Computed values

With ωB97M-V//ωB97X-D3(BJ), we obtain for the gas-phase reaction Al(CH3CH(CH3)O)(CH3)2 + Si(OH)(NH2)3 → Al(OSi(NH2)3)(CH3)2 + CH3CH(CH3)OH (second reactant: a molecular model of a silanol on nitride; surface modeled: silicon nitride) (remark: not checked against measurements; the new group bends back onto the metal, which a surface may not allow) a reaction enthalpy at 298 K of -60.9 kJ/mol, a Gibbs energy of reaction at 100 °C and 1 bar of -50.2 kJ/mol, a Gibbs energy of reaction at 200 °C and 1 bar of -47.9 kJ/mol, a Gibbs energy of reaction at 300 °C and 1 bar of -45.6 kJ/mol and a Gibbs energy of reaction at 400 °C and 1 bar of -43.4 kJ/mol.

Calculations on the gas-phase reaction Ru(C6H6)(chd) → Ru(C6H6) + chd (chd: 1,3-cyclohexadiene) with optB88-vdW//PBE0-D3(BJ) (remark: not checked against measurements) yield a reaction enthalpy at 298 K of 355.9 kJ/mol.